First-principles data

Formula, System, Functional, Remark, Result
P_Si at the graded SiO2/Si(001) interface, impurity sheet density 1.69×10¹⁴ cm⁻², r2SCAN, includes band bending; an idealized interface; this method failed its lab check, "electron potential energy step due to the dopant, SiO2 side minus Si side -0.58 eV"
interstitial fluorine at an abrupt SiO2/Si(001) interface, impurity sheet density 1.69×10¹⁴ cm⁻², r2SCAN, another sort of site lies lower; includes band bending; an idealized interface; this method failed its lab check, "electron potential energy step due to the dopant, SiO2 side minus Si side 0.36 eV"
"La in place of Si at the interface of SiO2 on Si(001), graded model", 1.69×10¹⁴ per cm², r2SCAN, a nearly equal site gives another shift; includes band bending; a lone dopant may differ; an idealized interface; this method failed its lab check, "electron potential energy step due to the dopant, SiO2 side minus Si side -1.16 eV"
Al substituting for Si at the Si(001)/SiO2 interface (rough model), impurity sheet density 1.69×10¹⁴ cm⁻², HSE06, a nearly equal site gives another shift; includes band bending; an idealized interface; this method failed its lab check, "electron potential energy step due to the dopant, SiO2 side minus Si side 0.46 eV"
Bi-on-Ge or Bi-on-Si substitutional defect at the interface of SiO2 on (001) Si0.5Ge0.5, impurity sheet density 1.62×10¹⁴ cm⁻², r2SCAN, includes band bending; an idealized interface; this method failed its lab check, upward shift of the SiO2 band edges relative to those of Si0.5Ge0.5 caused by the dopant -0.27 eV
substitutional In on the Si site at the β-Si3N4/Si(111) interface, impurity sheet density 1.95×10¹⁴ cm⁻², HSE06, includes band bending; an idealized interface; this method failed its lab check, "electron potential energy step due to the dopant, Si3N4 side minus Si side 0.27 eV"
Cl as an interstitial at the interface of SiO2 on Si0.75Ge0.25(001), 1.66×10¹⁴ per cm², r2SCAN, another sort of site lies lower; a nearly equal site gives another shift; includes band bending; a lone dopant may differ; an idealized interface; this method failed its lab check, upward shift of the SiO2 band edges relative to those of Si0.75Ge0.25 caused by the dopant 0.32 eV
P in place of Ge or Si at the interface of SiO2 on Si0.5Ge0.5(001), 1.62×10¹⁴ per cm², HSE06, includes band bending; an idealized interface; this method failed its lab check, upward shift of the SiO2 band edges relative to those of Si0.5Ge0.5 caused by the dopant -0.50 eV
SiO2/4H-SiC(0001) junction with an interfacial Cu interstitial, impurity sheet density 1.74×10¹⁴ cm⁻², HSE06, includes band bending; an idealized interface; this method failed its lab check, upward shift of the SiO2 band edges relative to those of SiC caused by the dopant -0.21 eV
substitutional Al on the Ge site at the GeO2/Ge(001) interface, impurity sheet density 1.55×10¹⁴ cm⁻², HSE06, a nearly equal site gives another shift; includes band bending; a lone dopant may differ; an idealized interface; this method failed its lab check, "electron potential energy step due to the dopant, GeO2 side minus Ge side 1.94 eV"
SiO2/4H-SiC(0001) interface with Ga on the Si site, impurity sheet density 1.74×10¹⁴ cm⁻², HSE06, includes band bending; an idealized interface; this method failed its lab check, upward shift of the SiO2 band edges relative to those of SiC caused by the dopant 0.09 eV
arsenic impurity on the Si site at an abrupt Si(110)/SiO2 interface, impurity sheet density 1.59×10¹⁴ cm⁻², HSE06, a nearly equal site gives another shift; includes band bending; an idealized interface; this method failed its lab check, "electron potential energy step due to the dopant, SiO2 side minus Si side -0.49 eV"
interstitial sodium at an abrupt SiO2/Si(111) interface, impurity sheet density 0.49×10¹⁴ cm⁻², r2SCAN, includes band bending; an idealized interface; this method failed its lab check, "electron potential energy step due to the dopant, SiO2 side minus Si side -0.93 eV"
substitutional Sb on the Ge site at the GeO2/Ge(001) interface, impurity sheet density 1.55×10¹⁴ cm⁻², HSE06, includes band bending; an idealized interface; this method failed its lab check, "electron potential energy step due to the dopant, GeO2 side minus Ge side -0.02 eV"
substitutional B on the Si site at the β-Si3N4/Si(111) interface, impurity sheet density 1.95×10¹⁴ cm⁻², HSE06, another sort of site lies lower; a nearly equal site gives another shift; includes band bending; an idealized interface; this method failed its lab check, "electron potential energy step due to the dopant, Si3N4 side minus Si side 0.26 eV"
substitutional Ga on the Si site at the CaF2/Si(111) interface, impurity sheet density 0.49×10¹⁴ cm⁻², r2SCAN, a nearly equal site gives another shift; includes band bending; an idealized interface; this method failed its lab check, "electron potential energy step due to the dopant, CaF2 side minus Si side 0.31 eV"
interstitial chlorine at an abrupt SiO2/Si(001) interface, impurity sheet density 1.69×10¹⁴ cm⁻², HSE06, another sort of site lies lower; a nearly equal site gives another shift; includes band bending; this method puts another site lower; an idealized interface; this method failed its lab check, "electron potential energy step due to the dopant, SiO2 side minus Si side 0.67 eV"
"B replacing Si at the interface between Si(001) and SiO2, dimer interface model", impurity sheet density 0.42×10¹⁴ cm⁻², r2SCAN, includes band bending; an idealized interface; this method failed its lab check, "electron potential energy step due to the dopant, SiO2 side minus Si side 0.36 eV"